Simulation summary

We ran DFT (LDA) on the (010) surface of PbCd2ZnSe4 in Cm (10.6 Å film) and found that its electron affinity is 4.24 eV.
We ran MS1 on a sheet of Zr3Ti2S10 in C2/m (1 layer) (remark: doubtful: it includes the strain energy of another functional's geometry) and found that its formation energy is -1.54 eV/atom.
We ran DFT-HSE06 on a neutral Se vacancy in MgIn2Se4 in Fd-3m (28-atom cell) and found that its calculated widest gap near the Fermi level is 1.430 eV and its calculated gap between filled and empty levels is 1.430 eV.
We ran DFT-r2SCAN on the (100) surface plane of orthorhombic HfZrZn$_4$ in Immm, #71 (6.4 Å film) and found that its density of states within about 0.2 eV of the Fermi level is 0.953 states/eV per atom.